First-principles data

crystal  symmetry  case  theory  remark  result
SnMg₆As  No. 38  -  PBEsol  -  cell parameter a 5.095 Å; b 5.978 Å; cell length c 11.56 Å
zinc-blende indium bismuthide  -  Pb_In, 1 out of 16  PBE  doubtful  substitution energy E_sub 0.40 eV
titanium diantimonide  No. 140  Ga_Sb, 1 out of 16  SCAN  -  density of electronic states g(E) within roughly 0.4 eV on either side of the Fermi level 0.428 states/eV per atom
ordered InTe₀.₂₅S₀.₇₅  -  free-standing 2D crystal  PBE+D3(BJ)  -  mixing enthalpy ΔH_mix with respect to InS and InTe in the same 2D structure 6.708 meV per atom
LaGd3Pt4Bi4  P-43m  -  SevenNet-0+D3(BJ) (machine-learned potential)  -  G_VRH 25.75 GPa; Hill-averaged Young's modulus 70.56 GPa; ω_max(Γ) of the simulation cell 144.2 cm^-1; E_mix (ref. GdPtBi and LaPtBi, both F4̄3m) 3.110 meV per atom; Hill-averaged Poisson ratio 0.370; polycrystalline longitudinal sound velocity 3.216 km/s
half-Heusler NiYSb  -  -  PET-OMat-S (machine-learned potential)  -  ω_max(Γ) of the simulation cell 199.4 cm^-1
germanium diselenide  No. 72  -  PET-OMat-S+D3(BJ) (machine-learned potential)  doubtful: it relaxed to a cell whose proportions differ from the given one's by over 8%  atomic volume 28.9 Å3/atom
GeC₃  No. 115  -  LDA  doubtful: the cell and its end members may not have kept one structure  enthalpy of mixing ΔH_mix with respect to pure Fd3̄m germanium and Fd3̄m carbon 807.2 meV per atom
BaC2N2S2  C2/c  -  PET-OMat-S (machine-learned potential)  -  ΔH_f -0.56 eV/atom
cubic SZO  No. 221  Ta_Zr, 1 out of 8  r2SCAN  doubtful: it includes the strain energy of another functional's geometry  substitution energy E_sub 2.38 eV
Al₂ScGa₃N₆(101̄0) surface  No. 157  thickness t = 9.7 Å  PBE  -  ionization potential 5.87 eV
BAlAsBi(112̄0) surface  No. 160  thickness t = 7.9 Å  MS2  doubtful: it includes the strain energy of another functional's geometry  surface formation energy 0.77 J/m²
zinc metastannate  No. 12  -  SevenNet-0+D3(BJ) (machine-learned potential)  -  G_VRH 55.81 GPa; Hill-averaged Young's modulus 142.8 GPa; Hill-averaged Poisson ratio 0.279; polycrystalline longitudinal sound velocity 5.521 km/s; isotropic aggregate V_S 3.056 km/s; Debye temperature from elastic constants 432.2 K
cadmium(II) chloride  No. 115  free-standing 2D crystal, 1-layer slab  PBE+D3(BJ)  -  ionization potential 7.94 eV
sinoite (disilicon dinitride oxide)  -  (010) facet, thickness t = 5.5 Å  PET-OMat-S+D3(BJ) (machine-learned potential)  -  surface formation energy 2.30 J/m²
demicheleite-(Cl) (bismuth sulfide chloride)  -  As_S, 1 out of 8  PBE+D3(BJ)  doubtful: the moment doesn't fit the electron count, so bands are partly filled on this k-mesh  total spin moment per cell 0.705 Bohr magnetons; largest atomic spin magnetic moment 0.142 Bohr magnetons